Calculations on the reaction 11/3 TiSi2(s) + Ti(N(CH3)2)4(g) → 22/3 SiC(s) + 2/3 TiC(s) + 4 TiN(s) + 12 H2(g) with optB88-vdW//rev-vdW-DF2 (remark: this method missed its lab check, putting depositions too far uphill) yield a ΔEel for the reaction of -10.24 eV, a free energy change of the reaction at 200 °C, 1 bar of each gas of -18.06 eV, a free energy change of the reaction at 300 °C, 1 bar of each gas of -19.14 eV and a free energy change of the reaction at 400 °C, 1 bar of each gas of -20.25 eV.
Calculations on the reaction Ru(EtCp)(dmpd)(g) + chd(g) → Ru(s) + cyclo[C(CHCH3)CHCHCHCH](g) + cyclo[CH2CH2CH2CH2CHCH](g) + 2 CH3CCH(g) + 1/2 C2H4(g) (chd: 1,3-cyclohexadiene, dmpd: 2,4-dimethylpentadienyl) with rev-vdW-DF2 (remark: this method missed its lab check, putting depositions too far uphill) yield a ΔEel for the reaction of 3.67 eV, a free energy change of the reaction at 200 °C, 1 bar of each gas of 1.22 eV, a free energy change of the reaction at 300 °C, 1 bar of each gas of 0.75 eV and a free energy change of the reaction at 400 °C, 1 bar of each gas of 0.29 eV.
With RPBE//rev-vdW-DF2, we obtain for the reaction Ir(C2H4)2Cp(g) + 9 NH3(g) → Ir(s) + 9 HCN(g) + 31/2 H2(g) (remark: this method missed its lab check, putting depositions too far uphill) a ΔEel for the reaction of 17.12 eV, a free energy change of the reaction at 200 °C, 1 bar of each gas of 4.45 eV, a free energy change of the reaction at 300 °C, 1 bar of each gas of 2.53 eV and a free energy change of the reaction at 400 °C, 1 bar of each gas of 0.58 eV.
With RPBE//rev-vdW-DF2, we obtain for the reaction MoCp(CO)2(NO)(g) + 6 O2(g) → Mo(s) + 7 CO2(g) + 5/2 H2(g) + NO(g) (remark: this method missed its lab check, putting depositions too far uphill) a ΔEel for the reaction of -22.59 eV, a free energy change of the reaction at 200 °C, 1 bar of each gas of -24.72 eV, a free energy change of the reaction at 300 °C, 1 bar of each gas of -25.10 eV and a free energy change of the reaction at 400 °C, 1 bar of each gas of -25.49 eV.
With rev-vdW-DF2, we obtain for the reaction Mo(C6H6)2(g) + 2 SiHCl3(g) + 2 H2(g) → MoSi2(s) + 2 C6H6(g) + 6 HCl(g) (remark: this method missed its lab check, putting depositions too far uphill) a ΔEel for the reaction of 1.53 eV, a free energy change of the reaction at 200 °C, 1 bar of each gas of -0.53 eV, a free energy change of the reaction at 300 °C, 1 bar of each gas of -0.95 eV and a free energy change of the reaction at 400 °C, 1 bar of each gas of -1.37 eV.
With optB88-vdW//rev-vdW-DF2, we obtain for the reaction 3 Ir(EtCp)(cod)(g) + 5 SiH2I2(g) → Ir3Si5(s) + 3 cyclo[C(CHCH3)CHCHCHCH](g) + 3 CHCCCH(g) + 6 C2H2(g) + 31/2 H2(g) + 10 I(g) (cod: 1,5-cyclooctadiene) (remark: this method missed its lab check, putting depositions too far uphill) a ΔEel for the reaction of 43.68 eV, a free energy change of the reaction at 200 °C, 1 bar of each gas of 20.88 eV, a free energy change of the reaction at 300 °C, 1 bar of each gas of 16.82 eV and a free energy change of the reaction at 400 °C, 1 bar of each gas of 12.72 eV.
Calculations on the reaction Ni(PF3)4(g) + SiH3N(CH3)2(g) → NiSi(s) + 4 PF3(g) + CH3NCH2(g) + 2 H2(g) with rev-vdW-DF2 (remark: this method missed its lab check, putting depositions too far uphill) yield a ΔEel for the reaction of 2.18 eV, a free energy change of the reaction at 200 °C, 1 bar of each gas of -1.69 eV, a free energy change of the reaction at 300 °C, 1 bar of each gas of -2.39 eV and a free energy change of the reaction at 400 °C, 1 bar of each gas of -3.08 eV.
Calculations on the reaction Rh(Me-amd)(CO)2(g) + 5/4 O2(g) → Rh(s) + 2 HCN(g) + 3 CO(g) + CH4(g) + 3/2 H2O(g) (Me-amd: N,N'-dimethylacetamidinate) with r²SCAN+rVV10//rev-vdW-DF2 (remark: this method missed its lab check, putting depositions too far uphill) yield a ΔEel for the reaction of -0.21 eV, a free energy change of the reaction at 200 °C, 1 bar of each gas of -4.25 eV, a free energy change of the reaction at 300 °C, 1 bar of each gas of -5.01 eV and a free energy change of the reaction at 400 °C, 1 bar of each gas of -5.76 eV.
Calculations on the reaction Co(acac)2(g) + 2 SiH4(g) → CoSi2(s) + CH3CHCHC(CH3)O(g) + CH3CCH(g) + HCHO(g) + CO(g) + 3 H2(g) + H2O(g) (acac: acetylacetonate) with RPBE//rev-vdW-DF2 (remark: this method missed its lab check, putting depositions too far uphill) yield a ΔEel for the reaction of 1.71 eV, a free energy change of the reaction at 200 °C, 1 bar of each gas of -2.09 eV, a free energy change of the reaction at 300 °C, 1 bar of each gas of -2.82 eV and a free energy change of the reaction at 400 °C, 1 bar of each gas of -3.56 eV.
Calculations on the reaction 15 Ni2Si(s) + Ni(Me-amd)2(g) → Ni31Si12(s) + Si3N4(s) + 7/2 C(s) + 9/2 CH4(g) (Me-amd: N,N'-dimethylacetamidinate) with optB88-vdW//rev-vdW-DF2 (remark: this method missed its lab check, putting depositions too far uphill) yield a ΔEel for the reaction of -9.36 eV, a free energy change of the reaction at 200 °C, 1 bar of each gas of -11.19 eV, a free energy change of the reaction at 300 °C, 1 bar of each gas of -11.50 eV and a free energy change of the reaction at 400 °C, 1 bar of each gas of -11.80 eV.
With r²SCAN+rVV10//rev-vdW-DF2, we obtain for the reaction 2 Ru(dmbd)(CO)3(g) + 3 SiH4(g) → Ru2Si3(s) + 4 CH3CCH(g) + 6 CO(g) + 8 H2(g) (dmbd: 2,3-dimethylbutadiene) (remark: this method missed its lab check, putting depositions too far uphill) a ΔEel for the reaction of 10.69 eV, a free energy change of the reaction at 200 °C, 1 bar of each gas of 0.83 eV, a free energy change of the reaction at 300 °C, 1 bar of each gas of -0.97 eV and a free energy change of the reaction at 400 °C, 1 bar of each gas of -2.77 eV.
Calculations on Ti(C₆H₆)₂(g) + 2 SiH₂Cl₂(g) → TiSi₂(s) + 2 C₆H₆(g) + 4 HCl(g) with rev-vdW-DF2 (remark: this method missed its lab check, putting depositions too far uphill) yield a ΔEel for the reaction of 1.22 eV, a free energy change of the reaction at 200 °C, 1 bar of each gas of -0.58 eV, a free energy change of the reaction at 300 °C, 1 bar of each gas of -0.94 eV and a free energy change of the reaction at 400 °C, 1 bar of each gas of -1.31 eV.
Calculations on the reaction 1/2 [Cu(Me-amd)]2(g) → Cu(s) + CH3CHNCH3(g) + HCN(g) + 1/2 H2(g) (Me-amd: N,N'-dimethylacetamidinate) with optB88-vdW//rev-vdW-DF2 (remark: this method missed its lab check, putting depositions too far uphill) yield a ΔEel for the reaction of 1.39 eV, a free energy change of the reaction at 200 °C, 1 bar of each gas of -0.36 eV, a free energy change of the reaction at 300 °C, 1 bar of each gas of -0.67 eV and a free energy change of the reaction at 400 °C, 1 bar of each gas of -0.99 eV.
Calculations on the reaction TiBr4(g) + 7/3 [AlI3]2(g) + 7/2 H2(g) → TiAl(s) + 1/6 AlBr3(g) + 7/2 AlBrI2(g) + 7 HI(g) with RPBE//rev-vdW-DF2 (remark: this method missed its lab check, putting depositions too far uphill) yield a ΔEel for the reaction of 7.80 eV, a free energy change of the reaction at 200 °C, 1 bar of each gas of 4.46 eV, a free energy change of the reaction at 300 °C, 1 bar of each gas of 3.84 eV and a free energy change of the reaction at 400 °C, 1 bar of each gas of 3.23 eV.
With RPBE//rev-vdW-DF2, we obtain for the reaction 3 MoI4(g) + 7 SiHCl3(g) + H2(g) → Mo3Si(s) + 6 SiCl2I2(g) + 9 HCl(g) (remark: this method missed its lab check, putting depositions too far uphill) a ΔEel for the reaction of 2.16 eV, a free energy change of the reaction at 200 °C, 1 bar of each gas of -0.14 eV, a free energy change of the reaction at 300 °C, 1 bar of each gas of -0.59 eV and a free energy change of the reaction at 400 °C, 1 bar of each gas of -1.04 eV.
Calculations on the reaction Rh(acac)3(g) + Al(CH3CH(CH2)CH3)3(g) → RhAl(s) + 3 CH2CCH2(g) + 6 C2H4(g) + 6 CO(g) + 6 H2(g) (acac: acetylacetonate) with r²SCAN+rVV10//rev-vdW-DF2 (remark: this method missed its lab check, putting depositions too far uphill) yield a ΔEel for the reaction of 20.01 eV, a free energy change of the reaction at 200 °C, 1 bar of each gas of 3.89 eV, a free energy change of the reaction at 300 °C, 1 bar of each gas of 1.04 eV and a free energy change of the reaction at 400 °C, 1 bar of each gas of -1.79 eV.